- AgCu₂Ti in F4̄3m, no. 216: PBEsol DOS within ~0.2 eV of EF 0.803 states/eV per atom, avg. Fermi velocity vF 3.170 10⁵ m/s
- SeTeW in Cmc2₁, no. 36: r2SCAN+rVV10 (remark: doubtful: it includes the strain energy of another functional's geometry) energy per atom referenced to the Pnnm atomic arrangement 15.28 meV/atom
- AgPd in P3m1: PBE a 2.846 angstrom, c 9.375 angstrom, density 10.82 g/cc, mean distance to the closest neighbouring atom 2.828 angstrom, minimum first-shell distance around Pd 2.809 angstrom, d_max from Pd to its first coordination shell 2.850 angstrom
- InSbTe₃, two-dimensional (2D) nanosheet, both in-plane lattice constants changed by +1.6%: PBE+D3(BJ) calculated direct gap Eg,dir 1.012 eV